{"compound": "Cl15NiZr6", "space_group": "Im-3m", "method": "r2SCAN meta-GGA", "distance between the nearest nickel and zirconium atoms [Å]": 2.48, "distance between the nearest zirconium and chlorine atoms [Å]": 2.54}
{"compound": "Ba4Ir6O19", "space_group": "I23", "method": "r2SCAN meta-GGA", "distance between the nearest iridium and oxygen atoms [Å]": 1.93, "distance between the nearest barium and oxygen atoms [Å]": 2.52}